First-principles data

compound & space group & system & expt. & theory & remark & result \\
\hline
nevskite (BiSe) & - & - & a = 5.99 Å (298 K) & PBE+D3(BJ) & - & unit-cell parameter a 4.221 Å; unit-cell edge length c 22.64 Å \\
(010) monoclinic Mg1 O6 V2 surface & C2/m & 5.2 Å thick layer & - & DFT (PBE) & - & calculated band-gap energy 2.53 eV \\
(110) bcc Nb surface & - & 11.5 Å thick layer & Nb (Im-3m): mean surface energy 2.1 J/m² (high temperature, printed temperature unit doubtful) & PET-OMAD-S (machine-learned potential) & - & E$_{surf}$ 2.12 J m-2 \\
rhombohedral ordered Ge$_{2}$Sn$_{0.5}$Si$_{0.5}$N$_{4}$ & R3m & $\mathrm{V_{Ge}}^{×}$ center (4-fold site), supercell of 28 atoms & - & DFT (PBE) & - & net spin magnetisation per cell 4 μ_B; maximum local spin moment 0.603 μ_B \\
hexagonal C1 Nb2 O1 & P-6m2 & - & - & DFT (PBE) & without LO-TO splitting & highest-frequency Γ mode without LO–TO splitting 627 cm⁻¹ \\
chalcopyrite CuGaSe2 & I-42d & (110) surface, 6.0 Å film & CuGaSe2 (I-42d): electron affinity 4 eV & PBE+U & - & EA 4.13 eV \\
(111) antifluorite Mg$_{2}$Sn surface & - & 3.9 Å thick layer & - & DFT (PBEsol) & doubtful: it includes the strain energy of another functional's geometry & E$_{surf}$ 0.57 J m-2 \\
Ag2O & - & (111) film, about 11 Å thick, with S for the outermost O & - & DFT (PBEsol) & - & ionization potential (IP) 5.20 eV \\
(110) cubic Ag1 Ba2 Sb1 surface & Fm-3m & 8.7 Å thick layer & - & PET-OMAD-S (machine-learned potential) & - & E$_{surf}$ 0.43 J m-2 \\
(11-20) trigonal B1 Ga1 P2 surface & P3m1 & 7.0 Å thick layer & - & HSE06@PBE & - & EA 3.92 eV \\
orthorhombic Al2 As1 Ga1 P2 & Imm2 & - & - & DFT (PBEsol) & - & unit-cell parameter a 3.913 Å; unit-cell edge length b 11.73 Å; unit-cell edge length c 5.527 Å \\
TiWAl4 & Amm2 & (010) surface, 3.9 Å film & - & DFT (PBE) & - & electronic density of states near the Fermi level (within about 0.2 eV) 0.844 states/eV per atom \\
hexagonal-diamond Ge & P6$_{3}$/mmc & $\mathrm{Sb_{Ge}}$ center, 6.25% Sb doping, +1.5% biaxial strain in the (0001) plane & - & DFT (PBE) & - & calculated gap between the highest occupied and lowest unoccupied levels 0.000 eV \\
Ba2Sn2Hf3ZrO12 & Cm & - & - & DFT (PBE) & - & ΔH$_{mix}$ relative to BaSnZr$_{2}$O$_{6}$ (Pmm2) and BaSnHf$_{2}$O$_{6}$ (Pmm2) 0.210 meV/atom \\
(11-20) hexagonal Cu1 Ge1 La1 surface & P6$_{3}$/mmc & 4.3 Å thick layer & - & PET-OMat-S (machine-learned potential) & - & E$_{surf}$ 1.13 J m-2 \\
(100) TiO$_{2}$-II surface & - & 4.5 Å thick layer & TiO2 (anatase, I41/amd): ionisation energy 7.3 eV (valence band maximum relative to vacuum) & DFT (PBE) & - & ionization potential (IP) 7.89 eV \\
SrFe2As2 & I4/mmm & Sn substituting for As, 10% Sn & - & DFT (PBE) & doubtful & electronic density of states near the Fermi level (within about 0.4 eV) 0.767 states/eV per atom \\
(100) orthorhombic Co2 Mo1 Si2 Ti1 surface & Pmn2$_{1}$ & 5.4 Å thick layer & - & DFT (PBE) & - & mean NN distance 2.325 Å; vertical distance between the film's topmost and bottommost nuclei 3.943 Å; minimum distance between any two atoms 2.219 Å \\
zinc-blende CdTe & F-43m & (110) surface, 11.4 Å film & bulk CdTe (F-43m): band gap 1.49 eV (300 K) & DFT (r2SCAN) & - & calculated band-gap energy 1.85 eV \\
monoclinic Cu1 Ga1 S2 & Cm & at a (10-10) biaxial strain of -1% & - & DFT (LDA) & - & electronic density of states near the Fermi level (within about 0.4 eV) 0.191 states/eV per atom \\
tetragonal ZrAl$_{3}$ & - & $\mathrm{Ga_{Al}}$ center (site 2 of 3), with 16.7% gallium & - & DFT (PBE) & - & electronic density of states near the Fermi level (within about 0.4 eV) 0.275 states/eV per atom \\
rhombohedral ordered Ga$_{0.6}$Al$_{0.4}$N & R3m & $\mathrm{V_{Al}}^{×}$ center (site 2 of 2), supercell of 40 atoms & - & DFT (r2SCAN) & - & average outward breathing displacement of the defect's nearest neighbours 0.241 Å; maximum atomic displacement in the host lattice 0.273 Å \\
(111) cubic Cd3 Nb1 surface & Pm-3m & 9.8 Å thick layer & - & DFT (PBEsol) & - & mean NN distance 2.857 Å; vertical distance between the film's topmost and bottommost nuclei 7.688 Å; minimum distance between any two atoms 2.814 Å \\
monoclinic ordered In$_{0.5}$Ga$_{0.5}$AlO$_{3}$ & Cm & $\mathrm{Zn_{Al}}$ center (site 2 of 2), 1 in every 6 substituted & - & HSE06+D4 & - & calculated maximum bandgap in the neighbourhood of the Fermi energy 3.637 eV; calculated gap between the highest occupied and lowest unoccupied levels 0.339 eV; net spin magnetisation per cell 1 μ_B; maximum local spin moment 0.257 μ_B \\